Simulation summary

| formula | system | functional | remark | lowest principal value of the elastic dipole tensor for q = +2, EF = E_VBM (positive = expansive) [eV] | second-largest principal value of the elastic dipole tensor Pij at q = +2 with the Fermi level at the valence band edge (positive sign for expansion) [eV] | elastic dipole tensor, max. principal value (q = +2, EF at VBM, > 0 for expansion) [eV] |
|---|---|---|---|---|---|---|
| m-HfO2 | cobalt in an interstitial position (Co_i), in the energetically most favorable arrangement on its migration route | PBEsol | a rival form or path lies close; the supercell may bias an open shell's anisotropy; not checked against measurements | 0.6 | 6.2 | 10.7 |